DFT results

According to r2SCAN meta-GGA, NbPO5 (space group C2/c, No. 15) has a heat of formation of -2.48 eV/atom.
At the r2SCAN meta-GGA level, CaF2 (space group P42/mnm, No. 136) shows a crystal density of 2.73 g/cc, an energy above the lowest-energy combination of other phases of 83 meV atom⁻¹ and an E_coh per atom of 5.44 eV/atom. Experimentally, CaF2 (Fm-3m) has a cohesive energy of 1548 kJ/mol (298 K, enthalpy of atomization at 25 C). Experimentally, CaF2 (cubic, Fm-3m) has a density of 3.18 g/cm³ (293 K).
According to r2SCAN meta-GGA, MgGa2TiO6 (space group Pna21, No. 33) has a heat of formation of -2.64 eV/atom.
At the r2SCAN meta-GGA level, Eu3Dy2Si3 (space group Fmm2) shows a V/N of 26.2 A^3/atom.